Compound; Space group; experiment; Method; Calculated band-gap energy [eV]
hexagonal BeTaN2; P63mc; -; r²SCAN; 0.00
La2Ti4O11; C2/m; -; r2SCAN+U; 2.72
α-chromium; -; band gap 0 eV (bcc, a metal, no gap); GGA-PBE; 0.00
hexagonal SrHgO2; P63/mmc; -; HSE06; 4.01
CsTcBr3; Pm-3m; -; HSE06; 2.60
tetragonal bismuth oxyselenide; I4/mmm; -; r2SCAN+D4; 0.87
AgAuP3; C2/m; -; r²SCAN; 0.37
monoclinic Cs2NaGaF6; C2/m; -; HSE06; 7.76
monoclinic Na2CaO2; Cc; -; HSE06; 3.94
monoclinic ordered Hf0.5Zr0.5S2; P2/m; -; r2SCAN+rVV10; 1.20
tetragonal KMgCuC4; P4222; -; HSE06; 1.80
monoclinic ThClF3; C2/m; -; HSE06; 6.68